Compound & Symmetry & Case & Method & Remark & Result \\
\hline
cubic Y$_2$ZnIn & Fm$\bar{3}$m, no. 225 & (110) face, t$_{film}$ = 5.1 Å & r2SCAN & - & density of states within about 0.2 eV of the Fermi energy 0.949 states/eV per atom \\
WAs2 & C2/m & (010) surface, 8.2 Å film & LDA & - & density of states within about 0.2 eV of the Fermi energy 0.544 states/eV per atom \\
CaPdBi & - & (100) film, about 11 Å thick (on the ordered crystal's own axes), with Zn for the outermost Bi & LDA & - & density of states within about 0.2 eV of the Fermi energy 0.444 states/eV per atom \\
hexagonal Sr$_2$NiCu & P6$_3$/mmc, no. 194 & - & HSEsol & - & density of states within about 0.2 eV of the Fermi energy 0.598 states/eV per atom \\
orthorhombic Ru$_4$Ni & Immm, no. 71 & - & PBEsol & - & density of states within about 0.2 eV of the Fermi energy 0.966 states/eV per atom \\
La3AuAg3 & Imm2 & (100) surface, 7.4 Å film & vdW-DF-cx & - & density of states within about 0.2 eV of the Fermi energy 0.877 states/eV per atom \\
orthorhombic Zr$_2$ZnSi & Amm2, no. 38 & (010) face, t$_{film}$ = 9.5 Å & r²SCAN+D3(BJ) & - & density of states within about 0.2 eV of the Fermi energy 0.740 states/eV per atom \\
Ba2PdGa2 & C2/m & (010) surface, 8.6 Å film & LDA & - & density of states within about 0.2 eV of the Fermi energy 0.830 states/eV per atom \\
VIr2 & I41/amd & (001) surface, 17.3 Å film & optB88-vdW & - & density of states within about 0.2 eV of the Fermi energy 1.024 states/eV per atom; spin polarisation near the Fermi level 11.83 %; maximum local spin moment 0.332 μ_B \\
SrAuCuGe2 & I-4m2 & (100) surface, 4.3 Å film & PBEsol & - & density of states within about 0.2 eV of the Fermi energy 0.580 states/eV per atom \\
trigonal Pt$_8$Ag & P$\bar{3}$1m, no. 162 & (10$\bar{1}$0) face, t$_{film}$ = 8.3 Å & r2SCAN & - & density of states within about 0.2 eV of the Fermi energy 1.605 states/eV per atom \\
trigonal ordered Sn$_{0.5}$Ge$_{1.5}$C & P3m1, no. 156 & (11$\bar{2}$0) face, t$_{film}$ = 5.4 Å & r2SCAN & - & density of states within about 0.2 eV of the Fermi energy 0.273 states/eV per atom \\
La3Au2Si4 & C2/m & - & PBEsol & - & density of states within about 0.2 eV of the Fermi energy 0.491 states/eV per atom; Voigt–Reuss–Hill shear modulus 57.76 GPa; Young's modulus (Voigt–Reuss–Hill average) 144.9 GPa; Voigt-Reuss-Hill Poisson ratio ν$_{VRH}$ 0.255; longitudinal wave velocity of the polycrystalline aggregate 4.770 km s⁻¹; aggregate shear-wave velocity V$_S$ 2.736 km s⁻¹ \\
tetragonal Ba$_2$Sc$_2$Sb$_2$P & I4/mmm, no. 139 & (100) face, t$_{film}$ = 12.3 Å & TASK & - & density of states within about 0.2 eV of the Fermi energy 0.418 states/eV per atom \\
hexagonal TaMo$_2$CN$_2$ & P$\bar{6}$m2, no. 187 & (11$\bar{2}$0) face, t$_{film}$ = 4.3 Å & r2SCAN & - & density of states within about 0.2 eV of the Fermi energy 0.609 states/eV per atom \\
tetragonal ThCuPO & P4/nmm, no. 129 & (100) face, t$_{film}$ = 3.9 Å & PBEsol & - & density of states within about 0.2 eV of the Fermi energy 0.450 states/eV per atom \\
hexagonal ZrNbW$_2$N$_4$ & P$\bar{6}$m2, no. 187 & - & rMS-RPBEl & - & density of states within about 0.2 eV of the Fermi energy 0.208 states/eV per atom \\
tetragonal BaMgAu$_2$Ga & I$\bar{4}$m2, no. 119 & (100) face, t$_{film}$ = 8.9 Å & r²SCAN+SOC & doubtful & density of states within about 0.2 eV of the Fermi energy 0.468 states/eV per atom \\
monoclinic La$_2$PtSn$_2$ & C2/m, no. 12 & (010) face, t$_{film}$ = 9.3 Å & rev-vdW-DF2 & - & density of states within about 0.2 eV of the Fermi energy 0.908 states/eV per atom \\
orthorhombic LaTiO3 & Pnma & (100) surface, 11.2 Å film & PBEsol & - & density of states within about 0.2 eV of the Fermi energy 0.470 states/eV per atom \\
BaAgSn & P4/nmm & - & r²SCAN+SOC & - & density of states within about 0.2 eV of the Fermi energy 0.612 states/eV per atom \\
monoclinic Pd$_8$AuIn$_2$ & C2/m, no. 12 & (100) face, t$_{film}$ = 13.4 Å & HSE06 & - & density of states within about 0.2 eV of the Fermi energy 0.244 states/eV per atom \\
trigonal RhPd & P$\bar{3}$m1, no. 164 & (10$\bar{1}$0) face, t$_{film}$ = 9.4 Å & LDA & - & density of states within about 0.2 eV of the Fermi energy 1.862 states/eV per atom \\
monoclinic Hf$_2$NbVN$_4$ & Cm, no. 8 & (010) face, t$_{film}$ = 6.2 Å & r²SCAN+D3(BJ) & - & density of states within about 0.2 eV of the Fermi energy 0.379 states/eV per atom \\
TaCrB4 & P6/mmm & (11-20) surface, 4.6 Å film & r2SCAN & - & density of states within about 0.2 eV of the Fermi energy 0.267 states/eV per atom; spin polarisation near the Fermi level 2.53 %; maximum local spin moment 0.851 μ_B \\
tetragonal Ag$_5$Cu$_2$ & I4/mmm, no. 139 & (101) face, t$_{film}$ = 11.3 Å & rMS-RPBEl & - & density of states within about 0.2 eV of the Fermi energy 0.278 states/eV per atom \\
AuAg4In & - & (100) film, about 13 Å thick (on the ordered crystal's own axes), with Pd for the outermost Ag & MGGAC & doubtful & density of states within about 0.2 eV of the Fermi energy 0.295 states/eV per atom \\
tetragonal BaCo$_2$Ge$_2$ & I4/mmm, no. 139 & (100) face, t$_{film}$ = 4.0 Å & PBEsol & - & density of states within about 0.2 eV of the Fermi energy 0.701 states/eV per atom; maximum local spin moment 0.501 μ_B \\
kotulskite (PdTe) & P6$_3$/mmc, no. 194 & - & LDA & - & density of states within about 0.2 eV of the Fermi energy 0.514 states/eV per atom; Fermi velocity averaged over the Fermi surface 5.840 10⁵ m/s \\
hexagonal NbMoRuC & P$\bar{6}$m2, no. 187 & (11$\bar{2}$0) face, t$_{film}$ = 4.5 Å & r²SCAN+D3(BJ)-ATM & - & density of states within about 0.2 eV of the Fermi energy 0.787 states/eV per atom \\
TiPd & - & (100) surface slab, roughly 11 Å in thickness, outermost Pd sites occupied by Pt & PBEsol & - & density of states within about 0.2 eV of the Fermi energy 1.170 states/eV per atom \\
hexagonal SrAuAg & P$\bar{6}$m2, no. 187 & (11$\bar{2}$0) face, t$_{film}$ = 11.8 Å & r2SCAN & doubtful & density of states within about 0.2 eV of the Fermi energy 0.265 states/eV per atom \\